Calculations on the gas-phase silylation Cu(iPr-amd) + SiHCl3 → Cu(SiCl3) + HiPr-amd (HiPr-amd: N,N'-diisopropylacetamidine, iPr-amd: N,N'-diisopropylacetamidinate) with transition-state theory with Eckart tunneling on r²SCAN-D4//ωB97X-D3(BJ) (remark: not checked against measurements; overstated, as the saddle lies below the reactants; the pair may be trapped as a complex) yield a log10 of the high-pressure-limit rate constant (cm³ molecule⁻¹ s⁻¹) at 100 °C of -9.6, a log10 of the high-pressure-limit rate constant (cm³ molecule⁻¹ s⁻¹) at 200 °C of -9.6, a log10 of the high-pressure-limit rate constant (cm³ molecule⁻¹ s⁻¹) at 300 °C of -9.8 and a log10 of the high-pressure-limit rate constant (cm³ molecule⁻¹ s⁻¹) at 400 °C of -10.4. With RPBE ΔSCF on r²SCAN+rVV10 geometries, we obtain for a Cl atom (in ClTi; bonded to Ti, and to W of the surface) of the adsorbed product of the step TiCl2* → TiCl* + Cl* (earlier: TiCl4 dissociates at its bond to Cl, then the fragment gives Cl to the face) on W(110) (clean surface) (surface coverage 0.88 nm⁻²) (remark: not checked against measurements; the product may have lower forms) a Cl 2p3/2 binding energy shift relative to Cl bonded to Ti in gas-phase TiCl$_4$ (work function of the adsorbate-free surface added) of -2.24 eV. Calculations on Au on Ti's site in Ti2CN (I41/amd) (an ordered alloy) with PBEsol on r²SCAN geometries (remark: not checked against measurements) yield a solution energy of Au relative to bulk Au and bulk Ti of 8.14 eV. Calculations on an O atom (neighbours Ga at 1.86 Å (which has 3 O), Ga at 1.87 Å (4 O), Ga at 2.18 Å (4 O); 2.77 Å from the defect) at an O vacancy with one H 2.4 Å away (charge -1; as H on metal; the missing O was bonded to 2 Ga and 1 Zn; the metals nearest to the vacant site are Ga at 1.5 Å, Zn at 1.7 Å, Ga at 2.1 Å, Ga at 2.6 Å and Ga at 2.9 Å) in Ga-Zn-O in the amorphous phase (Ga:Zn at. ratio 5:1) with DFT-r2SCAN (remark: not checked against measurements; a learned potential made the glass; metals trap two of the electrons; without the cell's charged background, about 0.2 eV higher per unit of positive charge; with the core hole its sign may differ) yield an initial-state ΔBE(O 1s) vs. the O mean in the defect-free film of -0.22 eV and a defect-induced initial-state shift in the O 1s binding energy of the same atom of -0.91 eV. Calculations on the reactant complex of the gas-phase protolysis Cu(hfac)(cod) + HCl → Cu(cod)Cl + Hhfac (singlet; Hhfac: hexafluoroacetylacetone (enol), cod: 1,5-cyclooctadiene, hfac: hexafluoroacetylacetonate) with ωB97X-D3(BJ) yield an entropy relative to the separated reactants at 298 K and 1 bar of -129.9 J/(mol K) and a Hirshfeld group charge Q of the atoms originating from the first reactant of 0.06 e. Calculations on a nitrogen dangling bond with two Si neighbours and one Ga neighbour plus an added H atom, near the interface of Si$_3$N$_4$ grown on the polar faces of Al$_{0.25}$Ga$_{0.75}$N (1.3 Å inside a-Si$_3$N$_4$, from interface 1, the metal face (0001) of Al$_{0.25}$Ga$_{0.75}$N against Si$_3$N$_4$) with DFT-r2SCAN (remark: one site in one model; shallow levels aren't counted; a lower structure may be missing; a form with H as a separate proton is probably lower) yield a defect charge q stable over the whole Al$_{0.25}$Ga$_{0.75}$N bandgap of 0.00 e. With HSE06-D3(BJ)//r²SCAN+rVV10, we obtain for the etch step (*N)2SiF2 + HCl(g) + NH3(g) → (*N)SiClF2 + *NH + NH3(g) (HCl breaking the Si-N back bond, with NH3 as the proton's relay; once the site has reacted with 1 HF; the site also has a dative bond to *NH2) on β-Si$_3$N$_4$(0001) with a mixed termination of 6.0 NH$_2$ nm⁻² and 6.0 NH nm⁻² (simulation box with 1.50 nm² in-plane area) (remark: r2SCAN+rVV10 missed its lab check on barriers; a higher saddle may lie on the way; other bonds change too; the saddle covers only a later part of the step) a forward barrier from the adsorbed state of 2.83 eV and a TS energy relative to isolated reactants of 1.17 eV. With LAK on r²SCAN geometries, we obtain for an O atom (bonded to 1 Ga and 3 Zn at 1.92 to 2.13 Å) in Ga-Zn-O in the amorphous phase (Ga:Zn at. ratio 1:2) (quenched, defect-free, sample ID 5) (remark: such values missed their lab check; a learned potential made the glass) a NQCC C_Q for ¹⁷O of 2.96 MHz. Calculations on SiH$_3$Cl* → SiH$_2$Cl* + H* on the Si-terminated tetragonal MoSi$_2$(112) surface with 9.7 CO/nm² preadsorbed (slab area 1.24 × 10⁻¹⁴ cm² per cell) with harmonic transition-state theory on optB88-vdW//rev-vdW-DF2 (remark: the same calculation in rev-vdW-DF2 missed its lab check on clean surfaces' barriers; the surface itself rearranges; the layer rearranges into a lower form than its reference; an adsorbed state may be short-lived; the layer has a lower arrangement that the search missed; counts from the reactant's rearranged layer; the top may be too high, as its layer is in a higher form than the reactant's; may include a further rebuilding of the surface) yield a base-10 logarithm of the forward reaction rate constant in s⁻¹ at 200 °C of -11.1, a base-10 logarithm of the forward reaction rate constant in s⁻¹ at 300 °C of -7.1 and a base-10 logarithm of the forward reaction rate constant in s⁻¹ at 400 °C of -4.3. With ωB97M-V/SMD//B3LYP-D4, we obtain for H$_3$PO$_4$-promoted hydrolytic cleavage of the Si–O bond of Si(NH$_2$)$_2$(OH)-OSiH$_3$ (a cluster representing silicon oxynitride) in water (associative pathway, 3 additional explicit waters, etchant concentration 1 mol/L) (remark: this method missed its lab check) a ΔG for forming the fourth intermediate, an adduct, from the isolated reactants at 25 °C of -61.1 kJ mol⁻¹. Calculations on a Zn atom (with a share of the trapped electrons; neighbours O at 1.96, 1.99 and 2.04 Å; nearest metal Zn at 2.48 Å; 2.11 Å from the defect) at an O vacancy with one H 3.8 Å away (charge -1; as H on metal; the missing O was bonded to 1 In, 1 Ga and 2 Zn; the metals nearest to the vacant site are Zn at 1.6 Å, In at 1.6 Å, Zn at 2.1 Å, Zn at 2.4 Å and Ga at 2.9 Å) in amorphous In-Ga-Zn-O (In:Ga:Zn = 1:1:4) with DFT-r2SCAN (remark: such values missed their lab check; a learned potential made the glass; it may ionize in a larger cell; metals trap two of the electrons, and in HSE06 such forms are almost never as stable as charge +1) yield a nuclear quadrupole coupling constant C_Q of ⁶⁷Zn of 27.0 MHz and an electric-field-gradient (EFG) asymmetry η of 0.16. Calculations on the reaction Zr(OiPr)4* → Zr vacancy + Zr(OiPr)4(g) at a top Zr atom (originally bonded to 6 F) on β-ZrF$_4$(100) slab (periodic surface cell, 1.54 nm² in area) with ωB97M-V//r²SCAN+rVV10 (remark: not checked against measurements; a state may be metastable) yield an energy to desorb the etch product of 4.31 eV.